Relaxed structures from a DFT study of interstitial Be at the threading mixed (a+c) dislocation in AlN (P63mc)

They can include metastable forms and reference structures, such as a clean host or a free molecule. Learned potentials proposed many of the starting structures, and made any amorphous part.

The defect in the dipole's cell (Al336BeN336, charge -1, net moment 1 μB), relaxed in r2SCAN:
673
Lattice="18.421 -18.8895 1.8583 18.7425 18.8895 -2.6399 0 0 9.9566" pbc="T T T"
N 22.899 11.658 -1.529
Al 27.481 7.245 -1.406
N 16.725 11.737 -1.443
N 19.841 11.698 -1.398
Al 25.935 9.859 -1.264
Al 13.495 9.949 -1.181
N 18.523 14.42 -1.174
N 21.584 14.377 -1.244
N 15.437 14.47 -1.169
Al 26.071 4.57 -1.053
Al 24.435 7.207 -1.08
Al 15.109 7.21 -1.008
Al 22.876 9.873 -0.989
Al 24.464 12.524 -1.004
Al 18.26 7.217 -0.883
Al 21.369 7.202 -0.908
Al 16.658 9.921 -0.928
Al 19.789 9.896 -0.875
Al 15.173 12.647 -0.866
N 20.421 17.101 -0.919
N 17.353 17.155 -0.86
Al 27.913 1.998 -0.761
Al 16.834 4.521 -0.805
Al 19.959 4.521 -0.776
Al 23.039 4.517 -0.849
Al 21.413 12.572 -0.795
Al 24.852 1.841 -0.687
Al 18.313 12.603 -0.75
Al 34.522 1.053 -0.558
Al 18.681 1.824 -0.59
Al 21.771 1.819 -0.619
Al 29.628 -0.569 -0.53
Al 31.308 1.381 -0.529
Al 17.019 15.339 -0.476
Al 20.102 15.29 -0.52
Al 26.689 -0.833 -0.445
N 31.932 4.796 -0.311
Al 18.932 18.018 -0.206
Al 9.447 0.454 -0.063
Al 33.393 3.738 -0.067
Al 28.718 -3.457 0.045
N 7.093 4.406 -0.013
N 30.581 -4.224 0.082
Al 6.562 0.78 0.072
Al 3.51 0.872 0.094
Al 13.178 -3.676 0.235
N 28.943 4.723 0.297
N 8.824 7.077 0.28
Al 5.428 3.536 0.4
N 10.389 9.867 0.392
Al 30.398 -6.114 0.519
Al 30.538 3.876 0.521
N 10.373 4.262 0.471
N 27.425 7.279 0.474
N 8.722 -4.665 0.641
Al 8.62 3.429 0.603
N 11.961 7.104 0.634
N 25.889 9.895 0.621
Al 11.764 -6.367 0.71
Al 7.184 6.196 0.691
N 13.519 9.924 0.738
N 7.172 -7.272 0.8
N 26.049 4.564 0.826
N 24.409 7.216 0.806
Al 29.012 6.434 0.885
N 15.126 7.192 0.906
N 22.848 9.893 0.903
N 24.41 12.568 0.884
Al 10.25 -9.015 0.976
Al 10.274 -3.871 1.003
N 13.677 4.411 0.955
N 23.046 4.508 1.043
Al 10.358 6.116 1.026
N 18.269 7.213 1.021
N 21.365 7.204 0.987
Al 27.464 9.023 1.045
N 16.664 9.929 0.982
N 19.779 9.908 1.024
N 15.158 12.659 1.038
N 32.73 -1.565 1.084
N 28.005 1.97 1.125
N 16.855 4.499 1.103
N 19.975 4.509 1.125
N 21.375 12.601 1.102
Al 8.743 -6.412 1.21
N 5.833 -4.575 1.185
Al 32.326 -3.387 1.188
N 24.889 1.819 1.209
Al 11.929 8.962 1.163
N 18.288 12.623 1.154
N 29.634 -0.82 1.283
N 34.559 1.038 1.341
N 12.503 1.614 1.327
N 15.606 1.768 1.307
N 18.702 1.806 1.312
N 21.794 1.803 1.282
Al 25.982 6.349 1.302
Al 13.528 11.755 1.329
N 26.675 -0.855 1.448
N 31.506 1.225 1.392
Al 27.64 3.766 1.363
Al 13.555 6.259 1.406
Al 24.407 8.987 1.377
N 20.031 15.326 1.378
N 16.918 15.36 1.419
N 7.805 -1.968 1.512
N 20.515 -0.903 1.51
N 23.596 -0.902 1.48
Al 12.159 3.442 1.535
Al 22.93 6.305 1.543
Al 15.074 9.022 1.456
N 4.745 -1.834 1.634
N 11.324 -1.326 1.637
N 14.352 -0.988 1.631
N 17.434 -0.912 1.557
Al 24.625 3.627 1.628
Al 16.713 6.319 1.594
Al 19.839 6.314 1.635
Al 18.22 9.018 1.595
Al 21.332 8.991 1.565
Al 16.69 11.733 1.642
Al 22.911 11.654 1.56
N 22.323 -14.39 1.723
N 19.212 -14.33 1.749
Al 7.391 -3.748 1.744
N 19.227 -3.608 1.735
N 22.312 -3.617 1.695
N 25.425 -3.603 1.717
Al 34.307 -0.781 1.735
Al 15.321 3.588 1.71
Al 21.553 3.611 1.742
Al 19.829 11.691 1.681
N 18.871 18.058 1.692
N 9.418 0.486 1.798
Al 26.534 0.989 1.835
Al 18.452 3.618 1.768
N 33.373 3.761 1.803
Al 21.553 14.359 1.839
Al 15.231 14.472 1.798
N 16.157 -14.256 1.907
N 20.924 -11.687 1.873
N 24.067 -11.749 1.921
N 22.532 -9.027 1.915
N 20.921 -6.317 1.853
N 24.039 -6.333 1.871
N 16.166 -3.626 1.856
Al 31.298 -0.57 1.859
Al 23.388 0.917 1.911
Al 18.455 14.397 1.893
Al 18.859 -17.961 1.999
N 17.83 -11.637 1.978
N 25.671 -9.055 2.019
N 19.419 -8.989 1.951
N 17.833 -6.3 1.951
N 27.177 -6.322 2.004
Al 4.41 -3.642 2.01
N 28.602 -3.572 1.969
N 6.57 0.819 1.961
Al 14.128 0.841 2.006
N 3.528 0.899 1.993
Al 17.198 0.904 1.981
Al 20.285 0.91 1.957
Al 29.78 1.797 2.011
N 16.34 -8.963 2.127
N 13.15 -3.75 2.1
Al 25.19 -1.766 2.133
Al 28.292 -1.682 2.129
Al 33.07 1.962 2.079
Al 20.73 -15.293 2.238
N 14.775 -11.567 2.242
N 14.773 -6.33 2.181
Al 19.011 -1.797 2.191
Al 22.093 -1.798 2.15
Al 11.177 0.526 2.181
Al 17.296 17.131 2.208
Al 20.376 17.08 2.153
Al 17.664 -15.237 2.329
Al 23.892 -4.504 2.345
Al 15.945 -1.817 2.276
Al 9.495 -1.492 2.345
Al 6.356 -1.016 2.299
N 5.45 3.569 2.307
Al 22.462 -12.622 2.426
N 13.263 -8.953 2.447
N 30.385 -6.214 2.429
Al 17.73 -4.5 2.442
Al 20.792 -4.506 2.351
Al 27.015 -4.476 2.422
Al 12.902 -1.961 2.396
Al 3.262 -0.921 2.374
N 30.362 3.672 2.377
Al 19.364 -12.577 2.461
Al 20.968 -9.905 2.504
Al 24.084 -9.944 2.534
Al 19.391 -7.198 2.512
Al 22.484 -7.218 2.466
Al 25.611 -7.225 2.547
N 8.638 3.437 2.496
Al 16.304 -12.524 2.646
Al 17.889 -9.875 2.617
N 11.71 -6.329 2.589
N 7.206 6.208 2.6
N 11.717 -11.559 2.661
Al 27.227 -9.972 2.709
Al 16.338 -7.193 2.688
Al 14.715 -4.544 2.65
Al 8.198 1.594 2.66
Al 5.118 1.742 2.677
Al 2.041 1.804 2.696
Al 28.753 -7.179 2.768
N 10.145 -3.647 2.773
Al 31.915 4.568 2.76
N 28.957 6.357 2.769
N 8.812 8.884 2.768
Al 14.837 -9.833 2.879
N 10.195 -8.976 2.857
N 27.421 8.985 2.928
Al 13.296 -12.425 3.043
Al 13.292 -7.195 3.01
Al 30.326 -4.364 2.996
N 10.411 6.113 2.95
N 8.684 -6.35 3.089
Al 11.703 -4.544 3.105
N 32.107 -3.496 3.076
Al 7.092 4.366 3.05
N 11.96 8.944 3.085
N 27.526 3.67 3.243
N 25.926 6.313 3.189
N 13.539 11.76 3.235
Al 11.781 -9.83 3.264
N 13.584 6.242 3.317
Al 8.787 7.061 3.345
N 24.369 8.969 3.266
N 12.14 3.45 3.427
Al 29.097 4.606 3.444
N 22.887 6.284 3.438
N 15.093 9.02 3.369
N 22.896 11.659 3.449
Al 10.259 -7.237 3.455
N 24.55 3.593 3.52
N 16.71 6.306 3.5
N 19.813 6.301 3.535
N 18.215 9.024 3.498
N 21.311 8.987 3.461
Al 10.326 9.839 3.479
N 7.286 -3.658 3.61
N 34.228 -0.772 3.623
N 15.3 3.566 3.617
N 21.5 3.583 3.641
Al 10.41 4.288 3.555
Al 27.486 7.232 3.566
N 19.832 11.705 3.582
N 16.694 11.772 3.553
N 31.288 -0.6 3.741
N 26.423 0.948 3.739
N 18.416 3.593 3.671
Al 11.942 7.117 3.695
Al 25.936 9.855 3.714
N 21.576 14.38 3.732
Al 8.839 -4.618 3.761
N 23.319 0.881 3.813
N 29.565 1.332 3.824
Al 13.492 9.936 3.812
N 18.5 14.429 3.792
N 15.302 14.583 3.757
N 18.882 -17.943 3.9
Al 7.217 -7.251 3.899
N 4.333 -3.593 3.901
N 14.1 0.804 3.901
N 17.159 0.87 3.88
N 20.233 0.877 3.858
Al 26.072 4.576 3.923
Al 24.436 7.208 3.898
N 25.121 -1.806 4.039
N 28.194 -1.678 4.016
N 33.033 2.033 3.962
Al 13.653 4.456 4.017
Al 15.109 7.208 3.973
Al 16.645 9.938 4.048
Al 22.875 9.873 3.989
Al 24.463 12.523 3.974
N 20.746 -15.268 4.14
N 18.961 -1.832 4.09
N 22.037 -1.832 4.052
Al 32.627 -1.707 4.13
N 11.156 0.556 4.056
Al 23.038 4.52 4.127
Al 18.256 7.223 4.095
Al 21.367 7.205 4.07
Al 19.785 9.901 4.102
Al 15.126 12.716 4.097
N 20.411 17.107 4.054
N 17.337 17.182 4.111
N 17.666 -15.218 4.225
N 20.741 -4.534 4.25
N 23.824 -4.536 4.249
N 15.899 -1.858 4.172
N 9.433 -1.379 4.247
N 6.294 -0.959 4.202
Al 27.894 2.009 4.187
Al 16.834 4.521 4.174
Al 19.958 4.523 4.202
Al 18.305 12.613 4.231
Al 21.41 12.574 4.183
N 22.47 -12.602 4.328
Al 5.84 -4.594 4.285
N 17.677 -4.533 4.335
N 26.881 -4.515 4.305
N 12.879 -2.019 4.275
N 3.2 -0.873 4.273
Al 24.848 1.848 4.276
N 19.359 -12.56 4.357
N 20.956 -9.902 4.403
N 24.085 -9.945 4.441
N 19.357 -7.212 4.407
N 22.459 -7.233 4.368
Al 29.563 -0.527 4.438
Al 34.493 0.986 4.41
Al 31.428 1.187 4.36
Al 12.503 1.682 4.397
Al 15.589 1.799 4.381
Al 18.679 1.825 4.388
Al 21.767 1.821 4.357
N 16.283 -12.514 4.534
N 17.862 -9.874 4.509
N 25.593 -7.247 4.457
N 14.647 -4.583 4.534
Al 26.613 -0.793 4.537
Al 20.099 15.294 4.452
Al 17.013 15.361 4.472
Al 17.395 -17.029 4.63
N 16.287 -7.215 4.577
Al 7.747 -2.04 4.613
Al 17.415 -0.888 4.636
Al 20.489 -0.885 4.589
Al 23.562 -0.878 4.559
N 8.146 1.66 4.551
N 1.992 1.846 4.595
N 5.076 1.79 4.576
N 31.823 4.64 4.642
N 28.707 -7.278 4.667
Al 4.705 -1.864 4.712
Al 11.293 -1.208 4.733
Al 14.337 -0.947 4.709
Al 19.238 -14.369 4.833
Al 22.338 -14.421 4.798
N 14.787 -9.862 4.767
N 29.894 -4.555 4.791
Al 19.206 -3.593 4.817
Al 22.271 -3.6 4.774
Al 25.335 -3.577 4.801
Al 28.332 -3.459 4.786
Al 18.933 18.025 4.776
N 13.23 -12.51 4.92
N 13.231 -7.23 4.894
Al 20.907 -6.307 4.931
Al 24.006 -6.317 4.941
Al 16.162 -3.603 4.943
Al 9.444 0.455 4.916
Al 33.386 3.697 4.892
Al 16.191 -14.315 4.996
Al 24.058 -11.761 4.991
Al 20.932 -11.703 4.952
Al 19.424 -8.993 5.033
Al 22.522 -9.026 4.99
Al 17.833 -6.295 5.036
N 11.616 -4.628 4.973
N 7.091 4.407 4.966
Al 17.852 -11.662 5.063
N 11.732 -9.871 5.145
Al 25.645 -9.052 5.085
Al 27.122 -6.278 5.069
Al 6.557 0.781 5.051
Al 3.501 0.871 5.073
Al 16.356 -8.98 5.219
Al 13.175 -3.678 5.214
Al 14.805 -11.639 5.345
N 10.201 -7.274 5.334
Al 30.241 -6.365 5.306
Al 14.791 -6.318 5.278
N 28.996 4.61 5.311
N 8.823 7.082 5.263
Al 5.425 3.536 5.379
N 27.437 7.244 5.442
N 10.374 9.887 5.397
Al 13.302 -8.983 5.543
N 10.373 4.265 5.451
N 8.72 -4.665 5.62
Al 8.619 3.432 5.583
N 11.962 7.115 5.612
N 25.897 9.881 5.598
Al 11.762 -6.369 5.689
Al 7.184 6.199 5.673
N 13.511 9.974 5.728
Al 11.779 -11.624 5.764
N 7.171 -7.274 5.779
Al 30.556 3.787 5.75
N 26.054 4.555 5.805
N 24.415 7.21 5.785
N 13.677 4.415 5.934
Al 29.018 6.379 5.854
N 15.122 7.204 5.885
N 22.852 9.888 5.881
N 24.417 12.562 5.861
Al 10.252 -9.019 5.958
Al 10.273 -3.872 5.984
N 32.699 -1.525 6.046
N 23.043 4.509 6.02
Al 10.359 6.122 6.005
N 18.266 7.216 5.998
N 21.365 7.203 5.965
Al 27.472 8.998 6.019
N 16.66 9.938 5.954
N 19.78 9.906 6.002
N 15.16 12.74 6.015
N 27.92 1.932 6.069
N 16.852 4.503 6.081
N 19.972 4.511 6.102
Al 11.928 8.98 6.141
N 18.299 12.627 6.134
N 21.382 12.598 6.08
Al 8.743 -6.414 6.189
N 5.83 -4.575 6.164
N 31.388 1.435 6.239
N 24.86 1.825 6.18
N 29.574 -0.578 6.31
N 34.499 1.081 6.311
N 12.502 1.615 6.305
N 15.605 1.769 6.285
N 18.697 1.806 6.29
N 21.783 1.805 6.259
Al 25.986 6.339 6.284
Al 13.476 11.846 6.297
N 26.624 -0.818 6.43
Al 27.622 3.721 6.356
Al 13.553 6.265 6.385
Al 15.066 9.041 6.434
Al 24.411 8.982 6.355
N 20.086 15.331 6.351
N 17.078 15.39 6.374
N 17.338 -16.992 6.526
N 7.803 -1.967 6.491
N 17.43 -0.913 6.536
N 20.507 -0.904 6.489
N 23.579 -0.898 6.459
Al 12.159 3.445 6.513
Al 22.929 6.305 6.521
Al 21.333 8.989 6.543
Al 22.917 11.649 6.537
Al 32.443 -3.263 6.623
N 4.741 -1.833 6.611
N 11.322 -1.327 6.615
N 14.349 -0.989 6.61
Al 24.616 3.63 6.608
Al 16.71 6.324 6.572
Al 19.837 6.316 6.612
Al 18.218 9.02 6.571
Al 16.689 11.735 6.604
N 22.318 -14.391 6.702
N 19.201 -14.338 6.728
Al 29.995 -4.28 6.676
Al 7.39 -3.747 6.721
N 19.219 -3.61 6.715
N 22.295 -3.617 6.678
N 25.376 -3.595 6.711
N 28.34 -3.423 6.663
Al 34.314 -0.738 6.707
Al 15.32 3.589 6.688
Al 18.449 3.619 6.746
Al 21.549 3.613 6.72
Al 19.836 11.684 6.66
N 18.92 18.071 6.672
N 20.915 -6.319 6.832
N 24.028 -6.33 6.849
N 16.162 -3.629 6.836
Al 31.329 -0.493 6.82
N 9.417 0.487 6.778
Al 26.459 0.999 6.846
N 33.365 3.811 6.768
Al 21.585 14.355 6.818
N 16.138 -14.272 6.882
N 20.92 -11.69 6.852
N 24.067 -11.747 6.9
N 19.414 -8.994 6.929
N 22.529 -9.029 6.894
N 17.828 -6.306 6.93
N 6.567 0.821 6.939
Al 20.279 0.91 6.937
Al 23.369 0.919 6.893
Al 29.524 1.29 6.877
Al 18.544 14.397 6.878
Al 15.53 14.49 6.912
Al 18.844 -17.973 6.979
N 17.821 -11.646 6.955
N 25.672 -9.046 6.997
N 27.163 -6.271 6.985
Al 4.408 -3.642 6.987
Al 14.128 0.841 6.984
N 3.521 0.901 6.971
Al 17.195 0.904 6.96
N 16.33 -8.979 7.107
N 13.149 -3.753 7.08
Al 22.084 -1.799 7.133
Al 25.168 -1.763 7.123
Al 28.244 -1.626 7.084
Al 33.008 2.031 7.088
Al 20.408 17.08 7.136
Al 20.724 -15.295 7.216
N 14.753 -11.614 7.226
N 14.77 -6.337 7.161
N 30.294 -6.183 7.223
Al 19.007 -1.798 7.171
Al 11.177 0.527 7.159
Al 17.359 17.154 7.192
Al 17.65 -15.254 7.303
Al 20.784 -4.509 7.333
Al 23.874 -4.506 7.334
Al 15.943 -1.819 7.255
Al 9.493 -1.486 7.322
Al 6.354 -1.015 7.277
N 5.451 3.573 7.286
Al 19.359 -12.582 7.438
Al 22.46 -12.621 7.405
N 13.258 -8.97 7.425
Al 22.481 -7.22 7.445
Al 17.725 -4.504 7.421
Al 26.993 -4.42 7.433
Al 12.9 -1.964 7.375
Al 3.26 -0.919 7.351
Al 20.966 -9.907 7.482
Al 24.085 -9.94 7.512
Al 19.388 -7.202 7.49
Al 25.613 -7.21 7.519
N 8.638 3.44 7.475
N 30.418 3.775 7.529
Al 16.302 -12.541 7.628
N 11.714 -11.598 7.637
Al 17.886 -9.882 7.595
N 11.711 -6.338 7.567
Al 14.713 -4.549 7.629
Al 8.197 1.596 7.638
N 7.214 6.22 7.581
Al 27.223 -9.963 7.701
Al 16.334 -7.203 7.666
Al 5.116 1.744 7.655
Al 2.035 1.808 7.675
N 28.943 6.392 7.729
N 10.201 -8.994 7.837
Al 28.761 -7.127 7.757
N 10.148 -3.654 7.754
Al 31.961 4.666 7.8
Al 14.827 -9.86 7.856
N 10.415 6.122 7.927
N 27.418 8.99 7.903
Al 13.273 -12.511 7.996
Al 13.29 -7.208 7.989
Al 7.094 4.373 8.029
N 8.689 -6.359 8.066
Al 11.704 -4.551 8.084
N 11.975 8.956 8.055
Al 11.783 -9.861 8.244
N 27.515 3.65 8.22
N 25.929 6.311 8.172
N 24.371 8.968 8.244
N 13.561 11.798 8.233
N 13.584 6.245 8.295
Al 8.799 7.081 8.323
N 15.098 9.024 8.343
Al 10.262 -7.25 8.432
N 12.14 3.453 8.404
Al 29.049 4.65 8.406
N 22.888 6.281 8.416
N 21.315 8.984 8.439
Al 10.377 9.907 8.442
N 32.684 -3.155 8.458
N 24.549 3.587 8.5
Al 10.411 4.294 8.533
N 16.71 6.306 8.477
N 19.815 6.298 8.513
N 18.223 9.014 8.475
N 7.295 -3.661 8.585
N 34.363 -0.656 8.592
N 15.3 3.567 8.595
N 18.416 3.593 8.65
N 21.501 3.581 8.62
Al 8.844 -4.626 8.737
Be 31.258 -3.77 8.666
N 31.383 -0.466 8.676
N 29.466 1.199 8.727
Al 11.943 7.127 8.672
N 20.237 0.876 8.838
N 23.323 0.878 8.795
N 26.424 0.94 8.75
N 18.863 -17.935 8.88
Al 7.223 -7.262 8.876
N 4.354 -3.595 8.877
N 14.101 0.805 8.879
N 17.161 0.87 8.859
N 22.057 -1.832 9.034
N 25.162 -1.808 9.024
N 28.275 -1.75 8.974
N 11.158 0.556 9.033
N 33.025 2.083 8.97
Al 13.653 4.458 8.994
N 20.744 -15.265 9.117
N 15.903 -1.857 9.15
N 18.971 -1.831 9.07
N 17.662 -15.209 9.196
N 20.767 -4.53 9.231
N 23.897 -4.528 9.239
N 9.438 -1.38 9.224
Al 32.797 -1.446 9.184
N 6.304 -0.96 9.179
N 3.221 -0.872 9.25
N 19.362 -12.556 9.334
N 22.475 -12.597 9.307
N 22.479 -7.225 9.348
Al 5.853 -4.6 9.261
N 17.687 -4.529 9.313
N 12.882 -2.018 9.253
N 20.963 -9.897 9.381
N 24.099 -9.933 9.42
N 19.366 -7.208 9.386
N 25.64 -7.219 9.433
N 27.128 -4.453 9.359
Al 12.504 1.683 9.375
Al 15.591 1.799 9.36
N 16.292 -12.501 9.514
N 17.868 -9.868 9.487
N 14.652 -4.58 9.512
Al 23.591 -0.882 9.539
N 8.15 1.66 9.528
Al 17.373 -17.016 9.606
N 27.26 -9.964 9.614
N 16.294 -7.207 9.553
Al 7.753 -2.044 9.591
Al 17.421 -0.888 9.614
Al 20.502 -0.887 9.567
N 5.082 1.791 9.553
N 2.006 1.852 9.572
N 14.796 -9.842 9.738
N 28.852 -7.126 9.688
Al 4.72 -1.866 9.69
Al 11.296 -1.207 9.711
Al 14.34 -0.946 9.686
Al 19.237 -14.366 9.81
Al 22.339 -14.417 9.776
Al 19.221 -3.592 9.794
Al 22.31 -3.6 9.752
Al 25.448 -3.57 9.779
N 13.245 -12.46 9.869
Al 20.936 -11.699 9.93
N 13.234 -7.225 9.871
Al 20.919 -6.304 9.91
Al 24.034 -6.312 9.922
Al 16.168 -3.601 9.92
Al 16.197 -14.3 9.977
Al 24.063 -11.753 9.969
Al 17.86 -11.655 10.043
Al 19.43 -8.988 10.011
Al 22.53 -9.021 9.968
Al 17.84 -6.29 10.013
N 11.619 -4.627 9.951
N 11.735 -9.861 10.123
Al 25.661 -9.035 10.067
Al 27.188 -6.258 10.058
Al 16.364 -8.969 10.194
Al 14.815 -11.61 10.314
N 10.202 -7.271 10.311
Al 14.795 -6.315 10.254
Al 13.305 -8.976 10.519
Al 11.778 -11.614 10.737
N 17.364 -16.959 11.502
